Simulation summary

- LaIr5Al2 in I4/mmm: optB88-vdW (remark: doubtful: it includes the strain energy of another functional's geometry) formation enthalpy -0.58 eV atom⁻¹